Formula & Symmetry & System & Method & Remark & Result & lab value \\
\hline
rhombohedral Zn3HgCdS5 (11-20) & R3m, No. 160 & d_slab = 5.9 Å & PBE & - & electron affinity 4.01 eV & - \\
cubic Au3Cr & Pm-3m, No. 221 & - & SevenNet-0 (machine-learned potential) & - & bulk modulus 120 GPa & - \\
2H-WTe2 & P63/mmc & sheet, 1 layer & LDA & doubtful: it includes the strain energy of another functional's geometry & energy of formation 0.02 eV/atom & - \\
LiPt3CdZn3 & P-4m2 & Au substituting for Li, 1 in 4 & PBE & doubtful: it includes the strain energy of another functional's geometry & substitution energy 1.30 eV & - \\
Li3Bi & P63/mmc & neutral Bi vacancy, 24-atom cell & r2SCAN+D3(BJ) & doubtful: the moment doesn't fit the electron count, so bands are partly filled on this k-mesh & net spin moment of the cell 0.865 μB; largest spin moment on one atom 0.017 μB & - \\
monoclinic ordered Ga0.2Al0.8P & Cm, No. 8 & Al-site Cd (CdAl) (site 1 of 4), 1 out of 12 & PBE & - & substitution energy 2.05 eV & - \\
orthorhombic hafnium germanate (HfGeO4) & Cmmm, No. 65 & neutral Hf vacancy (VHf), -0.8% biaxial strain in the (010) plane of the ordered structure, 24-atom supercell & RPBE & doubtful: the moment doesn't fit the electron count, so bands are partly filled on this k-mesh & net spin moment of the cell 3.66 μB; largest spin moment on one atom 0.766 μB & - \\
rhombohedral Al4PAs2Sb (11-20) & R3m, No. 160 & d_slab = 4.1 Å & PBEsol & - & mean distance to the nearest neighbour 2.398 Å; distance between the film's outermost nuclei 3.048 Å; shortest distance between two atoms 2.299 Å & - \\
TaWS2Se2 & Cm & sheet, 2 layers & r2SCAN & doubtful & work function 5.90 eV & - \\
In2AgSn & P4/mmm & (110) surface, 9.4 Å film & PW91 & doubtful: it includes the strain energy of another functional's geometry & surface energy 0.38 J/m2 & - \\
FePdSi2 & P21 & (001) surface, 14.0 Å film & LDA & doubtful & work function 4.82 eV & - \\
rhombohedral Be4CdS3Se2 & R3m, No. 160 & neutral O interstitial (O_i), simulation box of 40 atoms & PBEsol & - & computed widest gap near the Fermi level 1.774 eV; computed gap between filled and empty levels 1.774 eV & - \\
trigonal ordered Ga0.5Al0.5As (11-20) & P3m1, No. 156 & d_slab = 8.1 Å & HSE06@PBE & - & electron affinity 3.52 eV & - \\
CsCl-type RbI & Pm-3m & (110) surface, 12.3 Å film & PBEsol & - & surface energy 0.14 J/m2 & - \\
Ta2O5 & Cmmm & Ti substituting for Ta, under +0.8% of biaxial strain in the (001) plane, 1 in 12 & r2SCAN & - & substitution energy 2.16 eV & - \\
orthorhombic PdPtGeSi (100) & Pmn21, No. 31 & d_slab = 7.2 Å & r2SCAN & - & work function 4.75 eV & - \\
rock-salt HfN & Fm-3m & (001) surface, 4.5 Å film & PBEsol & - & work function 2.21 eV & HfN (Fm-3m): work function = 3.7 eV \\
monoclinic In2Al4PAs5 & Pm, No. 6 & - & PBE+D3(BJ) & doubtful: it includes the strain energy of another functional's geometry & energy of mixing from In6PAs5 and Al6PAs5 in the Pm structure 13.83 meV/atom & - \\
tetragonal Ti2NbHfO8 & P422, No. 89 & - & rev-vdW-DF2 & doubtful: a missing or small moment may come from starting with too little spin, or none & net moment 0.03 μB/atom & - \\
tetragonal PbMg4Ba2Sb3 & P-4m2, No. 115 & - & r2SCAN+rVV10 & - & density of states within about 0.4 eV of the Fermi level 0.335 states/eV per atom & - \\
trigonal tantalum digermanide (TaGe2) & P3212, No. 153 & neutral Ta vacancy (VTa), simulation box of 27 atoms & PBE & - & density of states within about 0.4 eV of the Fermi level 0.347 states/eV per atom & - \\
alpha-molybdenum(IV) telluride & - & ultrathin sheet, 2-layer & LDA & - & ionization energy 5.07 eV & MoTe2 (P63/mmc): ionisation energy = 4.9 eV ((0001) face, photoemission) \\
trigonal CrTiSe2 (11-20) & P-3m1, No. 164 & d_slab = 5.4 Å & PET-OMat-S (machine-learned potential) & - & surface energy 0.65 J/m2 & - \\
rutile titania (100) & - & d_slab = 6.9 Å & HSE06 & - & electron affinity 5.19 eV & TiO2 (rutile, P42/mnm): electron affinity = 3.9 eV (approximate) \\
tetragonal Al3NiRu & I4mm, No. 107 & - & PBEsol & - & elastic constant C33 272.0 GPa; elastic constant C44 105.7 GPa & - \\
orthorhombic ordered PtGe0.5Si0.5 (100) & Pmma, No. 51 & d_slab = 9.9 Å & PBEsol & doubtful: it includes the strain energy of another functional's geometry & surface energy 0.83 J/m2 & - \\
trigonal GaIn3Se3S & P3m1, No. 156 & neutral interstitial Ga (Ga_i), supercell size: 32 atoms, reference: pure elements & LDA & doubtful: it includes the strain energy of another functional's geometry & defect formation energy 0.98 eV & - \\
cubic KRb2AsCl6 & Fm-3m, No. 225 & - & PBEsol & - & mean electron mass 0.62 m_e & - \\
V4GaS8 & F-43m & (001) surface, 14.4 Å film & r2SCAN & doubtful & work function 5.25 eV & - \\
monoclinic Sb4Se3TeS2 & Cm, No. 8 & - & PBE+D3(BJ) & - & volume 26.2 Å³/atom & - \\
Bi3SbTe4Se2 & - & ultrathin sheet & PBE & - & ionization energy 5.37 eV & - \\
wurtzite indium(III) nitride (10-10) & - & d_slab = 12.3 Å & HSE06 & - & electron affinity 4.79 eV & InN (P63mc): electron affinity = 5.8 eV (approximate) \\